{"formula": "monoclinic hafnium(IV) oxide", "sg": "P2_1/c, monoclinic", "case": "osmium-for-hafnium substitution, charge +1, spin 3/2, about C1 symmetry, nucleus: O with 1 Os at 2.05 Å and 3 Hf at 2.18 to 2.33 Å, 2.05 Å from the atom with the most spin", "xc": "r2SCAN on HSE06 geometries", "remark": "in a test radical the isotropic part was over 25% off the all-electron value", "a_iso(¹⁷O) [MHz]": -6.58, "anisotropic ¹⁷O hyperfine coupling constant b (A∥ = a + 2b) [MHz]": 2.69}
{"formula": "α-Al2O3", "sg": "R-3c", "case": "Ge on Al's site next to Mg on Al's site, charge +1, spin 1/2, about C1 symmetry, nucleus: O with 3 Al at 1.85 to 2.22 Å and 1 Mg at 2.01 Å, with the most spin", "xc": "DD-PBE0 on HSE06 geometries", "remark": "HSE06, which gave the structure, may spread the hole too far", "a_iso(¹⁷O) [MHz]": -46.2, "anisotropic ¹⁷O hyperfine coupling constant b (A∥ = a + 2b) [MHz]": -116, "nuclear quadrupole coupling constant of ¹⁷O [MHz]": -13.8, "spin-up minus spin-down electron count in the atom's Voronoi cell [electrons]": 0.744}